Simulation summary

Q: What does ωB97X-D3(BJ) give for the gas-phase silylation Pt(CH₃)₂(COD) + SiH₂Cl₂ → Pt(SiHCl₂)(CH₃)(COD) + CH₄ (cod: 1,5-cyclooctadiene)?
A: The length of the first reactant's platinum–carbon bond undergoing reaction is 2.06 Å, the MBO of the reacting Pt–C bond in reactant 1 is 0.93, the Hirshfeld charge q_Pt in reactant 1 is 0.36 e, the length of the reacting H–Si bond in the second reactant is 1.47 Å and the Mayer bond order of the reacting H-Si bond in the second reactant is 0.94.

Task: estimate the ωB97X-D3(BJ) result for the entrance-channel complex of the gas-phase Pt(CH₃)(OH)(CO)₂ + H₂O → Pt(OH)₂(CO)₂ + CH₄ protolysis (total electron spin 0).
Answer: interatomic distance R(Pt-C) for the bond cleaved during the reaction 2.06 Å, MBO(Pt–C) for the bond broken during the reaction 0.90, interatomic distance R(H-O) for the bond cleaved during the reaction 0.98 Å, MBO(H–O) for the bond broken during the reaction 0.96, Pt–O separation for the bond created by the reaction 3.48 Å and Mayer bond order of the new Pt–O bond made by the reaction 0.00

Q: What does ωB97X-D3(BJ) give for the transition state of the gas-phase protolysis Pt(MeCp)(CH3)(OH)2 + H2O → Pt(MeCp)(OH)3 + CH4 (via the spin-singlet route)?
A: The length of the breaking Pt–C bond is 2.29 Å, the Mayer bond order of the scissile platinum–carbon bond is 0.48, the length of the breaking H–O bond is 1.32 Å, the Mayer bond order of the scissile hydrogen–oxygen bond is 0.41, the r(Pt–O) for the bond being formed is 2.10 Å and the BO_Mayer(Pt–O) of the forming bond is 0.56.

Q: What does ωB97X-D3(BJ) give for the gas-phase protolysis Pt(CH3)CpCl2 + HCl → PtCpCl3 + CH4?
A: The length of the first reactant's platinum–carbon bond undergoing reaction is 2.05 Å, the MBO of the reacting Pt–C bond in reactant 1 is 0.89, the Hirshfeld charge q_Pt in reactant 1 is 0.51 e, the length of the reacting H–Cl bond in the second reactant is 1.28 Å and the Mayer bond order of the reacting H-Cl bond in the second reactant is 0.99.